formula & symmetry & case & method & tensile surface stress averaged over directions [N/m] \\
\hline
TlNiO$_{3}$(121) surface & Pnma, orthorhombic & terminated by O over 3 O & DFT-r2SCAN & 2.4 \\